Computed values

orthorhombic BaLu2O4 [Pnma, orthorhombic]
functional: r2SCANh
mean atomic volume: 14.8 Å³/atom

tetragonal Rb2ZnSnTe4 [I-42m, tetragonal]
functional: perturbation theory (r2SCAN)
clamped-ion permittivity ε∞ used for AMSET transport calculations: 6.7

monoclinic SbS2(10-1) slab [P21, monoclinic]
functional: r2SCAN+rVV10
surface energy: 0.28 J m⁻²

trigonal InGeO3 [P-31m, trigonal]
functional: HSE06
largest eigenvalue of the κl tensor at room temperature (HSE06 + BTE): 25.18 W/(m·K)

La3Ir2O [C2/c]
functional: r2SCAN, for the best-conducting or the mean polarisation
remark: above a zero of ε1 at 0.21 eV that is too damped to count
ħω_p of the lowest plasmon (most conductive polarisation or polarisation average): 12.19 eV

NiZnAl4 [P4/mcc]
functional: r2SCAN
total magnetic moment per atom: 0.00 Bohr magnetons per atom

monoclinic Mo5Cr11 [Pm, monoclinic], without spin polarization
functional: r2SCAN+rVV10
ΔEf: 0.27 eV per atom

tetragonal In2BiSb [I-42d, tetragonal]
functional: r2SCAN+rVV10
mean absorption cross section per unit volume of a small sphere in water at wavelengths from 400 to 700 nm: 10.8 μm² per μm³

monoclinic CaRu2C2 [C2/m, monoclinic]
functional: r2SCAN
mean atomic volume: 15.8 Å³/atom

Rh4Cu [R-3m]
functional: r2SCAN
computed energy band gap: 0.00 eV

orthorhombic BiSc5Se4 [Immm, orthorhombic]
functional: r2SCAN+rVV10
mean atomic volume: 21.5 Å³/atom

cubic Na3Pd4Ge4 [I-43m, cubic]
functional: r2SCAN
r2SCAN resistivity of a square wire of width 8 nm at room temperature, including any spin-orbit correction: 49.3 μΩ-cm
electron transport relaxation time τtr at room temperature (Drude model, r2SCAN, incl. any SOC correction): 11.5 fs
phonon-limited electrical resistivity at 77 K from the Ziman formula: 5.21 μΩ-cm
ħω_p (r2SCAN, incl. any SOC correction): 3.96 eV
relative increase in electron-phonon resistivity with temperature at room temperature in r²SCAN (spin-orbit correction included, if any): 0.350 % per K
maximum-to-minimum directional resistivity ratio from r2SCAN with any spin-orbit coupling correction: 1.00